Task: estimate the HSE12s result for a nickel-on-palladium substitution (4-fold site) in IrPd3Sc2Si4 [C222] (1/9 substitution).
Answer: density of states within about 0.4 eV of the Fermi level 0.323 states/eV per atom

Q: What does DFT (r2SCAN) give for an indium-on-palladium substitution (next to 3 Ga and 6 La) in GaLaPd [P-62m] (doped with 16.7% indium)?
A: The density of states within about 0.4 eV of the Fermi level is 0.597 states/eV per atom.

Q: What does rMS-RPBEl give for 1T-vanadium(IV) selenide?
A: The density of states within about 0.4 eV of the Fermi level is 0.574 states/eV per atom, the spin polarisation near the Fermi level is 74.07 % and the largest spin moment on one atom is 1.350 μB.

Q: What does DFT (r2SCAN) give for an aluminum-on-germanium substitution in alpha-ThSi2-type lanthanum digermanide (1/20 substitution)?
A: The density of states within about 0.4 eV of the Fermi level is 0.436 states/eV per atom.

Q: What does DFT (r2SCAN) give for a neutral Hf vacancy in HfRh2Ga [I4/mmm] (32-atom cell)?
A: The density of states within about 0.4 eV of the Fermi level is 0.342 states/eV per atom.

Task: estimate the DFT (r2SCAN) result for Fe9AlGa2 [P-3m1].
Answer: density of states within about 0.4 eV of the Fermi level 0.458 states/eV per atom, spin polarisation near the Fermi level -45.74 %, shear modulus (Hill average) 52.01 GPa, Young's modulus (Hill average) 141.6 GPa, largest spin moment on one atom 2.583 μB and energy of mixing from Fe3Ga and Fe3Al in the Pm-3m structure 1.403 meV/atom

Q: What does r²SCAN+SOC give for a neutral Ba vacancy (site 3 of 3) in Ba3LaS4 [P2/c] (32-atom cell)?
A: The density of states within about 0.4 eV of the Fermi level is 0.242 states/eV per atom.

Q: What does hybrid DFT (HSE06) give for a neutral Ti vacancy in Zr3Ti3Ge2P [P-62m] (27-atom cell)?
A: The density of states within about 0.4 eV of the Fermi level is 0.504 states/eV per atom.

Q: What does vdW-DF2 give for Ta substituting for Zr (15-fold site) in Zr5Ge3 [P63/mcm] (10% Ta)?
A: The density of states within about 0.4 eV of the Fermi level is 0.622 states/eV per atom.

Task: estimate the DFT (PBEsol) result for a tellurium-on-phosphorus substitution in In2PSb [P3m1] (1/9 substitution).
Answer: density of states within about 0.4 eV of the Fermi level 0.175 states/eV per atom

Q: What does revTPSS give for Al5Fe [P2_1/m]?
A: The density of states within about 0.4 eV of the Fermi level is 0.365 states/eV per atom.

Task: estimate the optB88-vdW result for C7Hf6V [C2/m].
Answer: density of states within about 0.4 eV of the Fermi level 0.230 states/eV per atom

Task: estimate the DFT (PBEsol) result for a neutral scandium antisite on the gold site in AuPdSc2 [P4/mmm] (calculated in a cell of 32 atoms).
Answer: density of states within about 0.4 eV of the Fermi level 0.888 states/eV per atom

Q: What does rVV10 give for NbTi2Te6 [C2/m]?
A: The density of states within about 0.4 eV of the Fermi level is 0.637 states/eV per atom.

Task: estimate the HISS result for Al3Cu [P-3m1] (remark: doubtful: differences from other cells or methods may come from unequal k-meshes, smearings or other settings).
Answer: density of states within about 0.4 eV of the Fermi level 0.263 states/eV per atom

Task: estimate the DFT (PBEsol) result for Ga substituting for Co in a sheet of CoPtSe4 (1 in 6).
Answer: density of states within about 0.4 eV of the Fermi level 0.775 states/eV per atom

Task: estimate the HSE12s result for V3PdN [R-3m].
Answer: density of states within about 0.4 eV of the Fermi level 0.664 states/eV per atom

Q: What does DFT (PBEsol) give for Co2Ni5Pd2 [C2/m]?
A: The density of states within about 0.4 eV of the Fermi level is 1.284 states/eV per atom, the spin polarisation near the Fermi level is -68.14 %, the shear modulus (Hill average) is 97.78 GPa, the Young's modulus (Hill average) is 255.6 GPa, the highest zone-centre vibration of the computed cell is 270.4 cm⁻¹ and the largest spin moment on one atom is 1.872 μB.

Q: What does SOGGA give for a neutral cadmium vacancy in CCdTi2 MAX phase (calculated in a cell of 32 atoms)?
A: The density of states within about 0.4 eV of the Fermi level is 0.700 states/eV per atom.

Task: estimate the TASK result for Ni4Sb2Y [P4_2/mnm].
Answer: density of states within about 0.4 eV of the Fermi level 0.700 states/eV per atom

Q: What does hybrid DFT (HSE06) give for a neutral Sb-on-Cu antisite (site 2 of 3) in Sr2Cu4AsSb3 [P-4m2] (30-atom cell)?
A: The density of states within about 0.4 eV of the Fermi level is 0.212 states/eV per atom.

Q: What does BEEF-vdW give for a sulfur-on-nitrogen substitution (site 4 of 4) in N7Zr8 [C2/m] (1/14 substitution)?
A: The density of states within about 0.4 eV of the Fermi level is 0.392 states/eV per atom.

Task: estimate the vdW-DF2 result for a neutral native lanthanum interstitial in La2SnZn5 [P2_1/m] (calculated in a cell of 32 atoms).
Answer: density of states within about 0.4 eV of the Fermi level 0.480 states/eV per atom

Task: estimate the MVS result for Hf3PTe3 [P2_1/m].
Answer: density of states within about 0.4 eV of the Fermi level 0.322 states/eV per atom